crystal	space group	system	theory	remark	result
monoclinic HfO2	P21/c, #14	carbon–silicon defect pair (C_O–Si_Hf), 3-fold Hf-coordinated O site, mean distance 2.08 Å, total magnetic moment 1 μB for q = +3 and 0 μB for q = +2	DD-r²SCAN	it has rearranged away from the named sites; the host also self-traps holes; such barriers missed their lab check, and real ones can be far lower	classical capture barrier from the configuration-coordinate curves (hole capture at charge +2) 0.51 eV; Marcus capture barrier (hole capture at charge +2) 0.48 eV
wurtzite AlN	P63mc	vacancy of Al next to a vacancy of N, net spin 1 μB at charge -1 and 0 μB at charge -2	r2SCAN meta-GGA	the carrier changes its orbital on the way; such barriers missed their lab check, and real ones can be far lower	classical capture barrier from the configuration-coordinate curves (electron capture at charge -1) 0.64 eV; Marcus capture barrier (electron capture at charge -1) 1.13 eV; Marcus capture barrier (hole capture at charge -2) 0.38 eV